First-principles data

| formula | symmetry | system | functional | remark | result |
|---|---|---|---|---|---|
| Sn4GeTe5 | C2/m | neutral Sn-on-Te antisite (site 1 of 3), 30-atom cell | r²SCAN | - | avg. 1NN radial relaxation around the defect (+ outward, − inward) -0.155 angstrom; maximum host-atom displacement Δr_max 0.160 angstrom |
| TiW4CN4 | Amm2, #38 | neutral nitrogen-site vacancy (site 4 of 4), 50-site supercell | r²SCAN | - | avg. 1NN radial relaxation around the defect (+ outward, − inward) 0.035 angstrom; maximum host-atom displacement Δr_max 0.044 angstrom |
| UPS | P4/nmm, #129 | neutral sulfur-site vacancy, 24-site supercell | GGA-PBEsol | - | avg. 1NN radial relaxation around the defect (+ outward, − inward) 0.008 angstrom; maximum host-atom displacement Δr_max 0.120 angstrom |
| Ta2MoZn | P4/mmm, #123 | neutral zinc-site vacancy, 32-site supercell | r²SCAN | - | avg. 1NN radial relaxation around the defect (+ outward, − inward) -0.032 angstrom; maximum host-atom displacement Δr_max 0.064 angstrom |
| Fe3Ge | Pm-3n | neutral Fe vacancy, 32-atom cell | r²SCAN | - | avg. 1NN radial relaxation around the defect (+ outward, − inward) -0.004 angstrom; maximum host-atom displacement Δr_max 0.120 angstrom |
| Sc2ZrAlC | P4/mmm, #123 | neutral scandium-site vacancy, 30-site supercell | r²SCAN | doubtful: the cell, or its vacuum, may be too small for this result | avg. 1NN radial relaxation around the defect (+ outward, − inward) 0.044 angstrom |
| ZrTiPd14 | P4/mmm | neutral Pd vacancy (site 4 of 5), 32-atom cell | r²SCAN | - | avg. 1NN radial relaxation around the defect (+ outward, − inward) -0.049 angstrom; maximum host-atom displacement Δr_max 0.079 angstrom |
| Al3B2As5 | I-4m2 | neutral B vacancy, 50-atom cell | r²SCAN | - | avg. 1NN radial relaxation around the defect (+ outward, − inward) 0.057 angstrom; maximum host-atom displacement Δr_max 0.168 angstrom |
| HfZr2TaSe8 | P2/m, #10 | neutral selenium-site vacancy (next to 2 Hf and 1 Zr), 24-site supercell | r2SCAN+D3(BJ) | - | avg. 1NN radial relaxation around the defect (+ outward, − inward) 0.010 angstrom; maximum host-atom displacement Δr_max 0.063 angstrom |
| Y4Ir7Ge6 | Im-3m, #229 | neutral germanium-site vacancy, 34-site supercell | r²SCAN | - | avg. 1NN radial relaxation around the defect (+ outward, − inward) 0.051 angstrom; maximum host-atom displacement Δr_max 0.233 angstrom |
| Nb2MoAl3N6 | P3m1 | neutral N vacancy (next to 1 Mo and 3 Nb), 48-atom cell | r²SCAN | - | avg. 1NN radial relaxation around the defect (+ outward, − inward) -0.187 angstrom |
| BaGa3Al4 | P4/mmm, #123 | neutral gallium-site vacancy (8-fold site), 32-site supercell | r²SCAN | - | avg. 1NN radial relaxation around the defect (+ outward, − inward) -0.180 angstrom; maximum host-atom displacement Δr_max 0.189 angstrom |